Calculated properties

Cs3 Sb8 Ta1 (C2)
functional: r²SCAN
theoretical smallest direct band-gap energy Eg,dir: 1.57 eV

Ag3 Cu1 Mg4 Sb4 (I-4c2)
functional: HSE06
theoretical smallest direct band-gap energy Eg,dir: 0.73 eV

Na2In2Bi2Sb5As (Pm)
functional: HSE06
theoretical smallest direct band-gap energy Eg,dir: 0.59 eV

Ag1 Al1 Se4 Zn2 (I-42m)
functional: HSE06
theoretical smallest direct band-gap energy Eg,dir: 2.21 eV

Hf1 O4 Sr2 (Pbca)
functional: HSE06
theoretical smallest direct band-gap energy Eg,dir: 5.74 eV

F2 Pb2 Te1 (I4/mmm)
functional: r2SCANh
theoretical smallest direct band-gap energy Eg,dir: 1.74 eV
calculated density: 8.52 g cm⁻³
E_hull (compound itself excluded from the hull): 75 meV atom⁻¹

Ge1 S4 Si1 (P-4m2)
functional: HSE06
theoretical smallest direct band-gap energy Eg,dir: 2.80 eV
theoretical Eg (with SOC): 2.47 eV

Be1 Ru1 Si1 (Fdd2)
functional: HSE06
theoretical smallest direct band-gap energy Eg,dir: 2.01 eV

B4 Be2 Ge1 O28 Si5 Sr8 (P2)
functional: HSE06
theoretical smallest direct band-gap energy Eg,dir: 6.31 eV

Be6 O8 Ru1 (P-42m)
functional: HSE06
theoretical smallest direct band-gap energy Eg,dir: 2.59 eV

LaBiO2Te (Cmcm)
functional: HSE06
theoretical smallest direct band-gap energy Eg,dir: 1.96 eV

Cs6 Hf1 O8 Rb2 Sn1 (P1)
functional: HSE06
theoretical smallest direct band-gap energy Eg,dir: 4.05 eV
theoretical Eg (with SOC): 4.04 eV

Ba3 N1 Nb5 O14 (P4bm)
functional: r2SCANh
theoretical smallest direct band-gap energy Eg,dir: 1.70 eV
theoretical Eg (with SOC): 1.69 eV
calculated density: 5.73 g cm⁻³
E_hull (compound itself excluded from the hull): 43 meV atom⁻¹

tetraphosphorus hexasulfide (F-43m)
functional: HSE06
theoretical smallest direct band-gap energy Eg,dir: 2.79 eV

Cr1 F6 Li3 (R3)
functional: HSE06
theoretical smallest direct band-gap energy Eg,dir: 6.03 eV
calculated density: 3.14 g cm⁻³

F5 V2 (C2/c)
functional: HSE06
theoretical smallest direct band-gap energy Eg,dir: 1.67 eV

Ca2CdSb2 (Cmc21)
functional: HSE06
theoretical smallest direct band-gap energy Eg,dir: 1.05 eV

Mg4Al2Te7 (P21)
functional: HSE06
theoretical smallest direct band-gap energy Eg,dir: 2.91 eV

Be1 S4 Zn3 (P63mc)
functional: HSE06
theoretical smallest direct band-gap energy Eg,dir: 4.03 eV

O6 Sn1 Sr1 Ti2 (R3m)
functional: HSE06
theoretical smallest direct band-gap energy Eg,dir: 2.75 eV

Ir1 Sb1 Te1 (P213)
functional: HSE06
theoretical smallest direct band-gap energy Eg,dir: 1.61 eV

HgWMoSe4 (P21/m)
functional: HSE06
theoretical smallest direct band-gap energy Eg,dir: 0.85 eV

Gd2Ni2O7 (Fd-3m)
functional: HSE06
theoretical smallest direct band-gap energy Eg,dir: 1.68 eV
theoretical Eg (with SOC): 1.64 eV

silicon ditelluride (Ibam)
functional: HSE06
theoretical smallest direct band-gap energy Eg,dir: 1.15 eV